When gas-phase electron-impact dissociative ionization of SeH(hmds) to SeH⁺ + hmds, with 2 electrons outgoing (hmds: bis(trimethylsilyl)amido) is calculated with B2GP-PLYP-D3(BJ)//ωB97X-D3(BJ) (remark: not checked against measurements), the thermodynamic threshold (T = 0 K) is 12.33 eV.
When the gas-phase dissociative electron attachment e⁻ + La(NHMe)3 → La(NHMe)2 + NHMe⁻ is calculated with PBE0-D3(BJ)//ωB97X-D3(BJ) (remark: not checked against measurements), the thermodynamic threshold (T = 0 K) is 3.23 eV.
When the CO⁺ + Ni(C2H4)(CO) + 2e⁻ fragmentation channel of gas-phase Ni(C2H4)(CO)2 under electron impact is calculated with CCSD(T)//ωB97X-D3(BJ) (remark: not checked against measurements; some of this molecule's thresholds have a large triples correction), the thermodynamic threshold (T = 0 K) is 15.64 eV.
When the gas-phase dissociative electron attachment e⁻ + TeH(NEt2) → TeH⁻ + NEt2 is calculated with ωB97M-V//ωB97X-D3(BJ) (remark: not checked against measurements), the thermodynamic threshold (T = 0 K) is -0.39 eV.
We ran ωB97M-V//ωB97X-D3(BJ) on the gas-phase dissociative electron attachment e⁻ + NbPhF4 → NbF4⁻ + Ph (remark: not checked against measurements) and found that its thermodynamic threshold (T = 0 K) is 1.11 eV.
We ran CCSD(T)//ωB97X-D3(BJ) on the gas-phase dissociative ionization e⁻ + IrCp(PH3) → IrCp⁺ + PH3 + 2 e⁻ (remark: not checked against measurements) and found that its thermodynamic threshold (T = 0 K) is 8.84 eV.
We ran PBE0-D3(BJ)//ωB97X-D3(BJ) on BCl2⁻ formation by dissociative electron attachment to gas-phase BCl2(hmds), with neutral hmds as co-fragment (hmds: bis(trimethylsilyl)amido) (remark: not checked against measurements) and found that its thermodynamic threshold (T = 0 K) is 4.30 eV.
We ran CCSD(T)//ωB97X-D3(BJ) on the gas-phase dissociative ionization e⁻ + LaCl3(OMe2) → LaCl3 + Me2O⁺ + 2 e⁻ (remark: not checked against measurements) and found that its thermodynamic threshold (T = 0 K) is 11.17 eV.
When the gas-phase ion-pair formation e⁻ + YCl2(OtBu) → YCl2⁻ + OtBu⁺ (rearranged) + e⁻ is calculated with r²SCAN-D4//ωB97X-D3(BJ) (remark: not checked against measurements), the thermodynamic threshold (T = 0 K) is 9.73 eV.
When the gas-phase dissociative ionization e⁻ + Zr(NMe2)3(OSiH3) → Zr(NMe2)2(OSiH3)⁺ + NMe2 + 2 e⁻ is calculated with r²SCAN-D4//ωB97X-D3(BJ) (remark: not checked against measurements), the thermodynamic threshold (T = 0 K) is 9.14 eV.
We ran ωB97M-V//ωB97X-D3(BJ) on the gas-phase dissociative electron attachment e⁻ + W(CO)4(py) → W(CO)4⁻ + pyridine (py: pyridine) (remark: not checked against measurements) and found that its thermodynamic threshold (T = 0 K) is -0.13 eV.
We ran CCSD(T)//ωB97X-D3(BJ) on the gas-phase dissociative ionization e⁻ + GeCl4(NH3) → GeCl4⁺ + NH3 + 2 e⁻ (remark: not checked against measurements) and found that its thermodynamic threshold (T = 0 K) is 11.54 eV.
When ion-pair production in the gas phase (e + TaF5(NH3) → NH3⁺ + TaF5⁻ + e) is calculated with CCSD(T)//ωB97X-D3(BJ) (remark: not checked against measurements), the thermodynamic threshold (T = 0 K) is 10.31 eV.
We ran CCSD(T)//ωB97X-D3(BJ) on the gas-phase dissociative electron attachment e⁻ + SiH(NMe2)3 → SiH(NMe2)2⁻ + NMe2 (remark: not checked against measurements) and found that its thermodynamic threshold (T = 0 K) is 3.13 eV.
We ran PBE0-D3(BJ)//ωB97X-D3(BJ) on the gas-phase dissociative electron attachment e⁻ + Pt(OH)(hfac) → Pt(OH) + hfac⁻ (hfac: hexafluoroacetylacetonato) (remark: not checked against measurements) and found that its thermodynamic threshold (T = 0 K) is -0.39 eV.
When the gas-phase dissociative electron attachment e⁻ + NbCl5(NHMe2) → NbCl5⁻ + HNMe2 is calculated with ωB97M-V//ωB97X-D3(BJ) (remark: not checked against measurements), the thermodynamic threshold (T = 0 K) is -2.19 eV.
When the gas-phase dissociative electron attachment e⁻ + NiF(iPr-amd) → Ni(iPr-amd)⁻ (rearranged) + F (iPr-amd: N,N'-diisopropylacetamidinato) is calculated with r²SCAN-D4//ωB97X-D3(BJ) (remark: not checked against measurements; lacks the spin-orbit correction), the thermodynamic threshold (T = 0 K) is 4.76 eV.
When the gas-phase ion-pair formation e⁻ + NiH(iPr-amd) → NiH⁻ + iPr-amd⁺ (rearranged) + e⁻ (iPr-amd: N,N'-diisopropylacetamidinato) is calculated with r²SCAN-D4//ωB97X-D3(BJ) (remark: not checked against measurements; a ground state's spin is unsure), the thermodynamic threshold (T = 0 K) is 8.31 eV.
When the gas-phase dissociative ionization e⁻ + AlMe(NMe2) → AlMe + NMe2⁺ (rearranged) + 2 e⁻ is calculated with B2GP-PLYP-D3(BJ)//ωB97X-D3(BJ) (remark: not checked against measurements), the thermodynamic threshold (T = 0 K) is 8.17 eV.
When the gas-phase dissociative electron attachment e⁻ + VHEt3 → VHEt2 + C2H5⁻ is calculated with r²SCAN-D4//ωB97X-D3(BJ) (remark: not checked against measurements), the thermodynamic threshold (T = 0 K) is 2.24 eV.
We ran PBE0-D3(BJ)//ωB97X-D3(BJ) on the gas-phase dissociative ionization e⁻ + PtCp2 → PtCp + Cp⁺ + 2 e⁻ (remark: not checked against measurements) and found that its thermodynamic threshold (T = 0 K) is 11.62 eV.
When the gas-phase ion-pair formation e⁻ + AcOtBu → tBu⁺ + OAc⁻ + e⁻ (parent molecule: tert-butyl acetate) is calculated with CCSD(T)//ωB97X-D3(BJ) (remark: not checked against measurements), the thermodynamic threshold (T = 0 K) is 7.39 eV.
We ran B2GP-PLYP-D3(BJ)//ωB97X-D3(BJ) on the gas-phase dissociative electron attachment e⁻ + V(NtBu)Cl3 → V(NtBu)Cl2⁻ + Cl (remark: not checked against measurements) and found that its thermodynamic threshold (T = 0 K) is 2.33 eV.
When the gas-phase dissociative electron attachment e⁻ + Co(NH2)(chd) → Co(chd) + NH2⁻ (chd: 1,3-cyclohexadiene) is calculated with CCSD(T)//ωB97X-D3(BJ) (remark: not checked against measurements; a ground state's spin is unsure; spin-contaminated), the thermodynamic threshold (T = 0 K) is 2.89 eV.